Simulation summary

NbWMo2 (space group Cmm2), -1.5% uniaxial strain parallel to [100]; DFT-PBE; density of states within about 0.2 eV of the Fermi level 0.479 states/eV per atom; mean Fermi velocity 6.995 10⁵ m/s; energy relative to the unstrained cell 4.493 meV/atom; uniaxial stress, positive in tension -5.813 GPa
Sc2Bi2Se3 (space group R-3m); rev-vdW-DF2; density of states within about 0.2 eV of the Fermi level 0.932 states/eV per atom
ordered Sn0.375Ge0.625 (space group Pm), (001)-plane biaxial strain: +1%, cell clamped out of plane; RPBE; density of states within about 0.2 eV of the Fermi level 0.143 states/eV per atom; energy relative to the unstrained cell 1.848 meV/atom; mean in-plane stress, positive in tension 0.975 GPa
MnCoPd3Ni3 (space group P-4m2); DFT-PBEsol (remark: not the ground state); density of states within about 0.2 eV of the Fermi level 1.409 states/eV per atom; spin polarisation near the Fermi level -65.42 %; largest spin moment on one atom 3.204 μB
CoPdNiSi6 (space group Imm2), +1.6% uniaxial strain along [010]; WC; density of states within about 0.2 eV of the Fermi level 0.184 states/eV per atom
Ca3In (space group Fm-3m), under biaxial strain of +1% in the (001) plane; DFT-r2SCAN; density of states within about 0.2 eV of the Fermi level 0.670 states/eV per atom; mean Fermi velocity 4.202 10⁵ m/s; energy relative to the unstrained cell 0.552 meV/atom; mean in-plane stress, positive in tension 0.308 GPa
PdNiSn2 (space group Pmn21); DFT-PBEsol; density of states within about 0.2 eV of the Fermi level 0.265 states/eV per atom
CsHg4As3 (space group P4/mmm); RPBE; density of states within about 0.2 eV of the Fermi level 0.313 states/eV per atom
HfSeTe (space group P-6m2); LDA+SOC; density of states within about 0.2 eV of the Fermi level 0.449 states/eV per atom
RuRh (space group C2/m), (100)-plane biaxial strain: +1.6%, cell clamped out of plane; DFT-PBE; density of states within about 0.2 eV of the Fermi level 1.250 states/eV per atom; mean Fermi velocity 4.718 10⁵ m/s; energy relative to the unstrained cell 14.48 meV/atom; mean in-plane stress, positive in tension 10.29 GPa
cinnabar-phase mercury selenide; r²SCAN+D3(BJ) (remark: doubtful); density of states within about 0.2 eV of the Fermi level 0.400 states/eV per atom
Pt5Co4Pd (space group P4/m); DFT-r2SCAN; density of states within about 0.2 eV of the Fermi level 0.962 states/eV per atom; spin polarisation near the Fermi level -67.74 %; largest spin moment on one atom 2.199 μB
WReTe4 (space group P-6m2); DFT-r2SCAN; density of states within about 0.2 eV of the Fermi level 0.562 states/eV per atom
Ag3Ni3Sn2 (space group P4mm); DFT-PBEsol; density of states within about 0.2 eV of the Fermi level 0.615 states/eV per atom
TaRuIrCo (space group Pmmm), +0.8% uniaxial strain parallel to [100]; DFT (LDA); density of states within about 0.2 eV of the Fermi level 0.832 states/eV per atom; mean Fermi velocity 4.086 10⁵ m/s; energy relative to the unstrained cell 0.659 meV/atom; uniaxial stress, positive in tension 2.050 GPa
Pb2SnNbO6 (space group P4/mmm); DFT-r2SCAN; density of states within about 0.2 eV of the Fermi level 0.382 states/eV per atom
TiNbRu4IrAl3 (space group Amm2), under biaxial strain of -1.5% in the (100) plane; DFT-r2SCAN (remark: doubtful); density of states within about 0.2 eV of the Fermi level 0.356 states/eV per atom
MnPtCo2 (space group P4mm); optB88-vdW; density of states within about 0.2 eV of the Fermi level 1.228 states/eV per atom; spin polarisation near the Fermi level -18.78 %; largest spin moment on one atom 3.190 μB
ordered Ta0.5Nb0.5N (space group P-6m2), under biaxial strain of +2% in the (0001) plane; DFT-PBEsol; density of states within about 0.2 eV of the Fermi level 0.215 states/eV per atom; mean Fermi velocity 4.660 10⁵ m/s
Ge2SbAuO5 (space group P3m1); rev-vdW-DF2; density of states within about 0.2 eV of the Fermi level 0.347 states/eV per atom
B2 NiAl (space group Pm-3m), -1.5% biaxial strain in the (111) plane; DFT-PBEsol; density of states within about 0.2 eV of the Fermi level 0.403 states/eV per atom; mean Fermi velocity 7.132 10⁵ m/s; energy relative to the unstrained cell 7.134 meV/atom; mean in-plane stress, positive in tension -6.310 GPa
ZnB4Sn (space group Pmmm), at 8 GPa; PW91; density of states within about 0.2 eV of the Fermi level 0.173 states/eV per atom
hexagonal iron selenide (space group P63/mmc); revTPSS; density of states within about 0.2 eV of the Fermi level 0.989 states/eV per atom; mean Fermi velocity 3.229 10⁵ m/s; spin polarisation near the Fermi level -42.18 %; largest spin moment on one atom 2.426 μB
NiCu2Al (space group R-3m); DFT-PBEsol; density of states within about 0.2 eV of the Fermi level 0.630 states/eV per atom; mean Fermi velocity 4.201 10⁵ m/s; Drude plasma energy (mean over directions) 5.622 eV; Drude plasma energy (in the basal plane) 6.055 eV; Drude plasma energy (along c) 4.638 eV; resistivity times mean free path, ρλ (mean over directions) 8.341 10⁻¹⁶ Ω m²
Pb3CGe2 (space group I-4m2); DFT-PBEsol; density of states within about 0.2 eV of the Fermi level 0.302 states/eV per atom
silver antimony selenide (space group R-3m), with the lattice vectors of AgAsSe2; DFT (LDA); density of states within about 0.2 eV of the Fermi level 0.184 states/eV per atom; mean Fermi velocity 6.401 10⁵ m/s
ordered Ta0.5Nb1.5CN (space group Pm); DFT-PBEsol; density of states within about 0.2 eV of the Fermi level 0.503 states/eV per atom
KSrNb2O6 (space group P4/mmm); DFT-r2SCAN; density of states within about 0.2 eV of the Fermi level 0.179 states/eV per atom
Cr4ZnSiC2 (space group P-6m2); DFT-PBEsol; density of states within about 0.2 eV of the Fermi level 0.701 states/eV per atom
CuZn (space group R-3m), +2.25% biaxial strain in the (0001) plane, other dimensions held; DFT-PBEsol; density of states within about 0.2 eV of the Fermi level 0.281 states/eV per atom; mean in-plane stress, positive in tension 6.100 GPa
zirconium ditelluride (space group P-3m1); DFT-r2SCAN; density of states within about 0.2 eV of the Fermi level 0.274 states/eV per atom; mean Fermi velocity 5.136 10⁵ m/s
CuMgSe2 (space group R3m); PBE+D3(BJ); density of states within about 0.2 eV of the Fermi level 0.592 states/eV per atom; mean Fermi velocity 3.558 10⁵ m/s